Computed values

crystal	space group	functional	result
triclinic K2UBrCl6	P1, No. 1	r2SCAN+U	mean Bader charge on potassium atoms 0.88 e; mean Bader charge on uranium atoms 2.53 e; mean Bader charge on bromine atoms -0.81 e; mean Bader charge on chlorine atoms -0.58 e
monoclinic Hf2Ti4N3S3	C2/c, No. 15	r2SCAN	mean Bader charge on hafnium atoms 1.93 e; mean Bader charge on titanium atoms 1.53 e; mean Bader charge on nitrogen atoms -1.96 e; mean Bader charge on sulfur atoms -1.37 e
trigonal Ba3Tb2IrO9	P-3m1, No. 164	r2SCAN	mean Bader charge on barium atoms 1.59 e; mean Bader charge on terbium atoms 2.13 e; mean Bader charge on iridium atoms 2.31 e; mean Bader charge on oxygen atoms -1.26 e
Nb2V5Mo5	C2/m	r2SCAN	mean Bader charge on niobium atoms 0.32 e; mean Bader charge on vanadium atoms 0.53 e; mean Bader charge on molybdenum atoms -0.66 e
rhombohedral Ba8AgAu3	R-3m, No. 166	r2SCAN+rVV10	mean Bader charge on barium atoms 0.81 e; mean Bader charge on silver atoms -1.49 e; mean Bader charge on gold atoms -1.67 e
monoclinic Sr3Pd2P4	C2/m, No. 12	r2SCAN	mean Bader charge on strontium atoms 1.42 e; mean Bader charge on palladium atoms -0.57 e; mean Bader charge on phosphorus atoms -0.78 e
rhombohedral K2AgInF6	R-3, No. 148	r2SCAN	mean Bader charge on potassium atoms 0.90 e; mean Bader charge on silver atoms 0.80 e; mean Bader charge on indium atoms 2.16 e; mean Bader charge on fluorine atoms -0.79 e
orthorhombic Ca3Rh2Zn3	Cmcm, No. 63	r2SCAN	mean Bader charge on calcium atoms 1.34 e; mean Bader charge on rhodium atoms -1.39 e; mean Bader charge on zinc atoms -0.42 e
monoclinic Ba2CeAcSe4	P2/m, No. 10	r2SCAN+rVV10	mean Bader charge on barium atoms 1.29 e; mean Bader charge on cerium atoms 1.63 e; mean Bader charge on actinium atoms 1.81 e; mean Bader charge on selenium atoms -1.50 e
tetragonal YCuGa3	I4mm, No. 107	r2SCAN	mean Bader charge on yttrium atoms 1.67 e; mean Bader charge on copper atoms -0.68 e; mean Bader charge on gallium atoms -0.33 e
cubic VCoSi	F-43m, No. 216	r2SCAN	mean Bader charge on vanadium atoms 1.18 e; mean Bader charge on cobalt atoms -1.12 e; mean Bader charge on silicon atoms -0.07 e
cubic EuCrAmSnO6	F-43m, No. 216	r2SCAN+U	mean Bader charge on europium atoms 1.81 e; mean Bader charge on chromium atoms 1.90 e; mean Bader charge on americium atoms 1.94 e; mean Bader charge on tin atoms 2.62 e; mean Bader charge on oxygen atoms -1.38 e
orthorhombic AgZn2	Cmcm, No. 63	r2SCAN	mean Bader charge on silver atoms -0.30 e; mean Bader charge on zinc atoms 0.15 e
tetragonal Sr2Pt3ZnGa4	P-4m2, No. 115	r2SCAN	mean Bader charge on strontium atoms 1.43 e; mean Bader charge on platinum atoms -1.36 e; mean Bader charge on zinc atoms -0.04 e; mean Bader charge on gallium atoms 0.32 e
cubic WNi4Pt	F-43m, No. 216	r2SCAN	mean Bader charge on tungsten atoms 1.08 e; mean Bader charge on nickel atoms -0.09 e; mean Bader charge on platinum atoms -0.73 e
monoclinic C26H30N4O9	C2, No. 5	r2SCAN+rVV10	mean Bader charge on carbon atoms 0.25 e; mean Bader charge on hydrogen atoms 0.10 e; mean Bader charge on oxygen atoms -0.85 e; mean Bader charge on nitrogen atoms -0.45 e
ZnCr2GeO6	R3	r2SCAN+U	mean Bader charge on zinc atoms 1.37 e; mean Bader charge on chromium atoms 1.89 e; mean Bader charge on germanium atoms 2.49 e; mean Bader charge on oxygen atoms -1.27 e
monoclinic Rb3Ag2SrF9	C2/m, No. 12	r2SCAN	mean Bader charge on rubidium atoms 0.91 e; mean Bader charge on silver atoms 1.23 e; mean Bader charge on strontium atoms 1.69 e; mean Bader charge on fluorine atoms -0.77 e
cubic CaPd3Ti4O12	Im-3, No. 204	r2SCAN	mean Bader charge on calcium atoms 1.61 e; mean Bader charge on palladium atoms 0.97 e; mean Bader charge on titanium atoms 2.36 e; mean Bader charge on oxygen atoms -1.16 e
CaAg2NpCl8	P2/m	r2SCAN+rVV10	mean Bader charge on silver atoms 0.66 e; mean Bader charge on calcium atoms 1.60 e; mean Bader charge on neptunium atoms 2.31 e; mean Bader charge on chlorine atoms -0.65 e
triclinic C17H15ClO5	P-1, No. 2	r2SCAN+rVV10	mean Bader charge on carbon atoms 0.29 e; mean Bader charge on hydrogen atoms 0.08 e; mean Bader charge on oxygen atoms -1.17 e; mean Bader charge on chlorine atoms -0.25 e
Sr2V2O4(SeO3)3	P21/c	r2SCAN	mean Bader charge on strontium atoms 1.71 e; mean Bader charge on vanadium atoms 2.27 e; mean Bader charge on selenium atoms 2.09 e; mean Bader charge on oxygen atoms -1.09 e
orthorhombic Zr6AgC4	Cmcm, No. 63	r2SCAN	mean Bader charge on zirconium atoms 1.71 e; mean Bader charge on silver atoms -1.78 e; mean Bader charge on carbon atoms -2.12 e
CrSeBr	P3m1	r2SCAN+rVV10	mean Bader charge on chromium atoms 1.29 e; mean Bader charge on selenium atoms -0.72 e; mean Bader charge on bromine atoms -0.58 e